## tetragonal HgZn2PAs (P4mm, No. 99)
PBE+D3(BJ) results
remark: doubtful
lattice constant a: 3.959 Å
lattice constant c: 6.648 Å

## orthorhombic CoNiSi (Amm2, No. 38)
DFT-LDA results
density of states within about 0.2 eV of the Fermi level: 0.927 states/eV per atom
spin polarisation near the Fermi level: -12.53 %
largest spin moment on one atom: 0.345 μB

## GeSe2, sheet, +1.6% biaxial strain in its plane
HSE results
calculated band gap: 0.67 eV

## monoclinic ordered Cd0.25Hg0.25Zn0.5Te (Cm, No. 8), +2% uniaxial strain along [010]
GGA-PBE results
volume: 33.2 Å³ per atom

## Mg2GeSe6S, freestanding sheet
revPBE results
ionization potential: 6.00 eV

## CrMoO6 (P4/n)
SevenNet-l3i5 (machine-learned potential) results
remark: doubtful: it relaxed to a cell whose proportions differ from the given one's by over 8%
volume: 14.4 Å³ per atom

## cubic Na2O (Fm-3m, No. 225)
PET-OMAD-S (machine-learned potential) results
longitudinal speed of sound in a polycrystal: 6.052 km/s
transverse speed of sound in a polycrystal: 3.512 km/s
elastic Debye temperature: 479.5 K

## rhombohedral ZrWN2 (R-3m, No. 166)
PW91 results
density of states within about 0.2 eV of the Fermi level: 0.475 states/eV per atom
mean Fermi velocity: 6.030 10⁵ m/s

## monoclinic Ge2Bi2Te5 (Cm, No. 8)
HSE06@PBE results
calculated smallest direct gap: 0.508 eV

## rhombohedral In3B4As3Sb4 (R3m, No. 160)
PET-OMAD-S (machine-learned potential) results
volume: 21.8 Å³ per atom

## half-Heusler TiCoAs, at 2.5 GPa
GGA-PBEsol results
static permittivity: 28.6

## rhombohedral Zn2HfSnO6 (R3, No. 146), +4.5% shear strain between [0001] and [11-20]
HSE06@PBE results
remark: doubtful: the step to a band edge, which was taken from another method's bands, may not hold here
calculated band gap: 4.25 eV

## trigonal ReMoS2Se2 (P3m1, No. 156)
PBE+D3(BJ) results
density of states within about 0.2 eV of the Fermi level: 0.484 states/eV per atom

## stishovite (SiO2), +4.5% uniaxial strain along [110]
GGA-PBEsol results
lowest optical phonon at the zone centre (negative if imaginary): 223.5 cm⁻¹
mean electronic relative permittivity: 3.498
measured: unstrained SiO2 (amorphous): electronic permittivity = 2.15 (high-frequency dielectric constant)

## orthorhombic Fe5Co3PtNi (Amm2, No. 38), -1% biaxial strain in the (001) plane
GGA-PBEsol results
calculated band gap: 0.00 eV

## cubic PtPdSi (F-43m, No. 216)
PET-OMat-S (machine-learned potential) results
volume: 15.7 Å³ per atom